Crystal  Symmetry  System  Theory  Remark  Result
Pb2SnSSe2 (11-20)  #156  4.3 Å film  DFT (PBE)  -  surface energy 0.2 J/m2
Li3LaCSe  #156  -  DFT (r2SCAN)  -  hole mass (harmonic mean over directions) 1.230 m_e
CoNiB2  Amm2  -  DFT (PBEsol)  without LO-TO splitting  highest zone-center phonon 759 cm-1
CdHgSTe (11-20)  #160  4.4 Å film  DFT (PBEsol)  -  ionization potential 5.5 eV
Li2GaPTe  P4/mmm  (110) surface, 7.7 Å film  DFT (PBE)  -  surface energy 0.3 J/m2
CsCl-type CsBr  Pm-3m  Se substituting for Br, 1 in 16  PBE+D3(BJ)  doubtful: it includes the strain energy of another functional's geometry  substitution energy 3.2 eV
RuIr  C2/m  -  DFT (PBEsol)  -  volume 14 Å³/atom
Al6PN2As3  #157  -  DFT (r2SCAN)  -  volume 17 Å³/atom